Computed values

Within r²SCAN+rVV10, an O atom (bonded to C and Hf, and to Si of the surface) of intact adsorbed Hf(OMe)4 on amorphous SiO2 with 4.1 Si-CH3 groups/nm² (coverage 0.69 per nm²) (remark: one small patch, and a learned potential made the glass) is found to have a bond length O-C of 1.43 Å, a bond length O-Hf of 2.14 Å, a bond length O-Si (to the surface) of 1.80 Å and a height above the adsorbate-free surface's top heavy atom of -1.9 Å.

Within r²SCAN+rVV10, an O atom (bonded to C and Si; one of 2 alike) of intact adsorbed Si(OEt)4 on O(2×2)/Ru(0001) surface with hcp-site O at 1/4 ML coverage (coverage 0.99 per nm²) is found to have a bond length O-C of 1.43 Å, a bond length O-Si of 1.61 Å and a height above the adsorbate-free surface's top heavy atom of 2.8 Å.